First-principles data

[G0W0@r2SCAN] PbZrSi2Se6 (space group P312), start: r²SCAN, carriers: holes: hole mass by G0W0, in the lightest direction = 0.65 mₑ, hole mass by G0W0, in the heaviest direction = 0.76 mₑ, assured density-of-states mass of the holes by G0W0 = 2.34 mₑ, complexity factor of the holes by G0W0 = 6.4, assured complexity factor of the holes by G0W0 = 6.4